First-principles data

| compound | system | functional | remark | Fermi level above the 4H-SiC VBM at which charge states 0 and -2 have equal formation energy [eV] |
|---|---|---|---|---|
| Si vacancy near the interface of a SiO<sub>2</sub> layer on 4H-SiC(1-100) | 1.1 Å into 4H-SiC from interface 2, site bonded to 3 C + 1 O | TASK | one site in one model; the defect moves or rebonds away from this site; includes a wider rearrangement of the stack; its rebonding leaves an atom further out short of a bond; a broken-symmetry spin state; the same calculation in HSE06 missed its lab check | 1.52 |